Calculated properties

amorphous In-Ga oxide (In:Ga = 1:1), O atom (bonded to 2 In and 1 Ga; 2.67 Å from the defect) at an O vacancy holding two H (charge +2; as one H on metal and a hydroxyl; the missing O was bonded to 3 In and 1 Ga; nearest metals In at 2.0 Å, In at 2.2 Å, Ga at 2.4 Å, In at 2.8 Å and In at 3.8 Å) / r²SCAN (remark: such values missed their lab check; a learned potential made the glass) / oxygen-17 quadrupolar coupling C_Q: 4.97 MHz / ηQ: 0.58
amorphous In-Ga oxide (In:Ga = 1:5), O atom (bonded to 3 Ga; to 2 Ga without the defect; 3.50 Å from the defect) at an O vacancy holding one H (charge -1; as H on metal; the missing O was bonded to 3 Ga; nearest metals Ga at 1.4 Å, Ga at 1.9 Å, Ga at 2.0 Å, Ga at 3.2 Å and Ga at 3.5 Å) / LAK on r2SCAN geometries (remark: such values missed their lab check; a learned potential made the glass; metals trap two of the electrons, and in HSE06 such forms are almost never as stable as charge +1) / oxygen-17 quadrupolar coupling C_Q: 6.16 MHz
clean GaAs (111)A substrate with the (2×2) surface structure, reaction PH3(g) → PH2* + H* (dissociative adsorption; PH2 goes to the Ga atom and H to the As atom) at two bonded surface atoms (bare Ga and bare As), 1.66 nm² cell / ωB97M-V//r2SCAN+rVV10 (remark: r2SCAN+rVV10 missed its lab check on barriers) / activation energy from the adsorbed state: 1.51 eV / relative energy of the transition state (zero = separated reactants): 1.04 eV / ΔE‡_rev: 1.32 eV
Nb in Im-3m, Li migration by the vacancy mechanism, on Nb's site, paired with a vacancy of Nb / r²SCAN / Bader charge on Li at the saddle point: 0.83 e / Li magnetic moment at the saddle point: 0 μ_B / relaxation volume at the saddle point: -10.1 Å3 / minimum Li-Nb distance at the transition state: 2.81 Å
the aqueous cleavage of the Si-H bond of SiH(SiH3)(OH)-H (a cluster model of silicon) by F⁻, 3 further explicit waters, etchant at 1 mol/L, associative path / r2SCAN-D4/SMD//B3LYP-D4 (remark: this method missed its lab check; no saddle was found, so a constrained structure stands in for it) / G_rel of the 1st TS (forming Si–F bond, 25 °C, zero at separated reactants): 44.3 kJ mol⁻¹
amorphous In-Zn oxide (In:Zn = 2:1), In atom (bonded to 5 O; to 6 O without the defect; 2.69 Å from the defect) at an O vacancy (charge +2; the missing O was bonded to 3 In; nearest metals In at 2.3 Å, In at 2.7 Å, In at 2.8 Å, Zn at 2.9 Å and Zn at 3.0 Å) / r²SCAN (remark: not checked against measurements; a learned potential made the glass; includes a lasting rearrangement of the glass; without the cell's charged background, about 0.2 eV higher per unit of positive charge; with the core hole its sign may differ) / In 1s XPS binding energy shift (initial-state approximation) referenced to the mean of all In sites in the defect-free film: 0.15 eV / In 1s binding energy shift without final-state effects, relative to the same atom in the absence of the defect: 0.31 eV
single W adatom on Bi-substituted Ta(110) (Bi in 1/4 of the top layer) / r2SCAN+rVV10 (remark: a lower site may have been missed; probably depends on the cell's size; the added element's arrangement is assumed) / minimum adatom–Ta distance at the TS of the lowest-barrier hop: 2.53 Å / perpendicular height at the transition state for the most favourable hop, referenced to the clean surface's highest atom: 1.21 Å / atoms-in-molecules (AIM) charge at the saddle point of the minimum-barrier hop: -0.48 e / size of the adatom's Hirshfeld spin moment at the activated state of the easiest hop: 0.00 μ_B
MoF6 adsorbate on the clean (100) surface of copper, coverage 0.99 per nm², intact / rev-vdW-DF2 / shortest adsorbate–surface F–Cu distance: 2.09 Å
the reaction Si2H6* → SiH3SiH2* + H* on Ni/Si-terminated NiSi(111) precovered with 1.9 (EtCp) per nm², 1.54 nm² cell / optB88-vdW//rev-vdW-DF2 (remark: the same calculation in rev-vdW-DF2 missed its lab check on clean surfaces' barriers; any barrier to entering the layer is left out) / transition-state energy referenced to the vapour-phase reactant: -0.35 eV
gaseous IrMeF, name: fluoro(methyl)iridium / G0W0@ωB97X-D3(BJ)//ωB97X-D3(BJ) (remark: not checked against measurements; a ground state's spin is unsure) / binding energy of occupied level 7 counted down from the HOMO, degenerate levels counted once: 10.5 eV / binding energy of occupied level 8 counted down from the HOMO, degenerate levels counted once: 12.4 eV / binding energy of occupied level 9 counted down from the HOMO, degenerate levels counted once: 14.0 eV / binding energy of occupied level 10 counted down from the HOMO, degenerate levels counted once: 14.2 eV / binding energy of occupied level 11 counted down from the HOMO, degenerate levels counted once: 14.4 eV / binding energy of occupied level 12 counted down from the HOMO, degenerate levels counted once: 15.8 eV
amorphous In-Ga-Zn oxide (In:Ga:Zn = 1:4:1), nearest metal to an H on metal at an O vacancy holding two H (charge 0) / HSE06 ΔSCF on r2SCAN geometries (remark: not checked against measurements; a learned potential made the glass; some sites include a lasting rearrangement of the glass) / avg. ΔBE(Ga 2p) (11 Ga sites, vs. mean Ga BE of the defect-free film): -0.16 eV / minimum Ga 2p core-level binding-energy shift over 11 Ga sites (relative to the Ga mean in the defect-free film): -0.57 eV / Ga 2p core-level binding energy shift relative to the Ga average in the defect-free film (maximum over 11 sites where the atom is Ga): 0.12 eV / Ga 2p XPS BE shift variability between sites where the probed atom is Ga (1 SD, n = 11): 0.21 eV
wurtzite AlN(0001) capacitor with shorted HfN(110) electrodes, 8 cation planes thick, rock-salt HfN strained to fit the film, abrupt single-domain model, at the interface that the polarization points toward / r2SCAN+rVV10 (remark: not checked against measurements; the film reconstructed here) / areal density of contacts between aluminum in the film and hafnium in the electrode: 24.0 per nm² / shortest distance from a film aluminum atom to an electrode hafnium atom: 2.73 Å / average Al(film)–Hf(electrode) contact distance: 3.02 Å